First-principles data

hexagonal V4InC3 (P63/mmc, #194), +4.5% biaxial strain in (0001), no Poisson relaxation / DFT-PBE / nearest-neighbor distance averaged over all atoms: 2.200 Å / shortest center-to-vertex distance in the V coordination polyhedron: 2.033 Å / longest V–X distance (X = first-shell neighbor): 2.177 Å
orthorhombic InAlAsSb (Pmm2, #25), in the InGaAsSb lattice / DFT-PBEsol / nearest-neighbor distance averaged over all atoms: 2.581 Å / average Al-site bond length (4 nearest neighbors): 2.580 Å